Calculated properties

rev-vdW-DF2 run on V₃WSe₂Te₆ (P3m1) finished: crystal density = 7.342 g/cc, mean NN distance = 2.661 Å, a = 3.508 Å, lattice parameter c = 26.75 Å, average distance from the V site to its 6 nearest neighbors = 2.638 Å
DFT (PBE) run on AlFeZr (Amm2) finished: formation energy from the elements = -0.4 eV per atom
r2SCAN meta-GGA run on Sn₄GeSi₇ (Cm), -2% [010] uniaxial strain finished: maximum distance from Si to its first-shell neighbors = 2.619 Å, mean lateral strain ε_lat = 0.475 %
DFT (PBEsol) run on B1 indium(III) nitride finished: crystal density = 8.564 g/cc, mean NN distance = 2.320 Å, a = 4.640 Å, average distance from the In site to its 6 nearest neighbors = 2.320 Å [observed: InN (P63mc): density = 6.88 g/cm³]
PET-MAD-S 1.6 (machine-learned potential) run on PbSnSi (P3m1) (remark: doubtful: it relaxed to a cell whose proportions differ from the given one's by over 8%) finished: Voigt–Reuss–Hill shear modulus = 17.02 GPa, isotropic Young's modulus in the Voigt–Reuss–Hill (VRH) scheme = 45.37 GPa, elastic stiffness c11 = 70.55 GPa, elastic stiffness c12 = 27.05 GPa, elastic stiffness c13 = 37.76 GPa, elastic stiffness c33 = 60.42 GPa
DFT (PBEsol) run on ordered Sn₀.₅Ge₀.₂₅Si₀.₂₅O₂ (I4̄) finished: elastic stiffness c33 = 221.1 GPa, elastic stiffness c44 = 38.07 GPa, ν_VRH = 0.368, isotropic aggregate V_P = 6.563 km s⁻¹, transverse elastic wave velocity in the polycrystal = 3.000 km s⁻¹, Θ_D (elastic) = 466.0 K
DFT (PBEsol) run on Cr₇W₆ (R3̄m), +1.5% isotropic strain within the (0001) plane (remark: doubtful: the average over energy may be far from the value at the Fermi level itself, and can even change the other way) finished: density of states within about 0.4 eV of the Fermi energy = 1.098 states/eV per atom
HSE06@PBE run on PtHfS₂Se₂ (Pm) finished: computed energy gap = 0.9 eV
DFT (PBE) run on ordered Sn₀.₅Ge₀.₅O₂ (Cmmm), +1% isotropic strain within the (001) plane finished: E_strained − E_unstrained = 1.740 meV per atom, avg. in-plane stress (+ = tension) = 2.790 GPa
DFT (PBEsol) run on PtCoMn (P3m1) finished: formation energy from the elements = 0.0 eV per atom
r2SCAN meta-GGA run on TiZr₂N₃ (P2₁/m) (remark: doubtful: it includes the strain energy of another functional's geometry) finished: formation energy from the elements = -1.9 eV per atom
GFN1-xTB (tight binding) run on ordered Sn₀.₁₂₅Si₀.₃₇₅Ge₀.₅ (P3m1), strained +3% in shear between [0001] and [11̄00] finished: density of states within about 0.2 eV of the Fermi energy = 0.090 states/eV per atom, E_strained − E_unstrained = 1.782 meV per atom, shear stress = 0.769 GPa
DFT (PBE) run on Pb2SbPO6 (Fm-3m), on the lattice of Ba2SbPO6 finished: mean NN distance = 2.050 Å, average distance from the Pb site to its 12 nearest neighbors = 2.896 Å
r2SCAN+D3(BJ) run on Pb₅C₄Ge (P3m1), external pressure of 2 GPa finished: density of states within about 0.2 eV of the Fermi energy = 0.218 states/eV per atom
DFT-LDA run on pyrochlore cadmium osmate finished: density of states within about 0.4 eV of the Fermi energy = 0.554 states/eV per atom
HSE06@PBE run on Ta₃Al₃N₈ (Pm), -0.75% isotropic strain within the (001) plane finished: computed minimum direct band gap = 3.740 eV